{"compound": "adsorbate-free Ir (111) facet", "system": "surface Ir atom (bonded to 9 Ir, and to S of the adsorbate; 0.1 Å above the adsorbate-free surface's top heavy atom) beside intact adsorbed MeSH, adsorbate coverage of 0.98 per nm²", "method": "r²SCAN ΔSCF on r²SCAN+rVV10 geometries", "remark": "its lab check passed, but had no case like this", "binding energy of the Ir 4f7/2 photoemission line (zero at the Fermi level, calibrated using one measured line) [eV]": 60.70, "binding energy offset of the iridium 4f7/2 photoemission peak from the substrate's own peak [eV]": -0.11, "Ir 4f7/2 initial-state shift vs. the substrate line [eV]": -0.27, "Ir 4f7/2 final-state shift vs. the substrate line [eV]": 0.16}